First-principles data

r2SCAN run on Cs₄CrAgAs₂ (Imm2, orthorhombic) finished: magnetic moment = 0.00 μB/atom
r2SCAN run on Sr₂LaOsO₆ (P2₁, monoclinic) finished: magnetic moment = 0.00 μB/atom
r2SCAN run on NaCa₂Ru₃O₉ (P-3c1, trigonal) (remark: the magnetic order is undecided) finished: magnetic moment = 0.47 μB/atom
r2SCAN run on Ta₅Si₃C (P6₃/mcm, hexagonal) finished: magnetic moment = 0.00 μB/atom
HSE06 run on CsK₂AgO₂ (I4/mmm, tetragonal) finished: magnetic moment = 0.00 μB/atom
r2SCAN run on Fe3RuSi4 (Cmmm) finished: magnetic moment = 0.00 μB/atom
HSEsol run on RbTaCl₆ (C2/c, monoclinic) finished: magnetic moment = 0.00 μB/atom
r2SCAN+U run on Rb₂LiCeF₆ (Fm-3m, cubic) (remark: the magnetic order is undecided) finished: magnetic moment = 0.10 μB/atom
vdW-DF3-opt2 run on Bi₂InGaO₆ (Cm, monoclinic) finished: magnetic moment = 0.00 μB/atom
r2SCAN+rVV10 run on FeBrCl (P2/m) finished: magnetic moment = 0.00 μB/atom
PBE run on Co₂Hf₅O₁₂ (C2/m, monoclinic) finished: magnetic moment = 0.00 μB/atom
r2SCAN+U+rVV10 run on CuCoI₃ (P6₃, hexagonal) finished: magnetic moment = 0.00 μB/atom
r2SCAN run on Si2CO6 (R-3m) finished: magnetic moment = 0.00 μB/atom
r2SCAN run on CaMnF4 (I41/amd) finished: magnetic moment = 0.00 μB/atom
r2SCAN run on ScNi₄Cd (F-43m, cubic) finished: magnetic moment = 0.00 μB/atom
r2SCAN+rVV10 run on CsAgO2 (Cmcm) finished: magnetic moment = 0.00 μB/atom
PBE run on Ta₂BAs (P6₃/mmc, hexagonal) finished: magnetic moment = 0.00 μB/atom
r2SCAN run on Hf2SnO6 (P42/mnm) finished: magnetic moment = 0.00 μB/atom
r2SCAN+rVV10 run on Fe4PSe3 (P4mm) finished: magnetic moment = 0.00 μB/atom
r2SCAN run on Mn₅O₆ (C2, monoclinic) (remark: the magnetic order is undecided) finished: magnetic moment = 0.00 μB/atom
r2SCAN run on MgGe(BO₃)₂ (R-3, rhombohedral) finished: magnetic moment = 0.00 μB/atom
PBEsol run on AcSnN (C2/m, monoclinic) finished: magnetic moment = 0.00 μB/atom
r2SCAN run on Cu₂ScAlS₄ (I-4, tetragonal) finished: magnetic moment = 0.00 μB/atom
PBE run on MgCu2-type BaPt₂ finished: magnetic moment = 0.00 μB/atom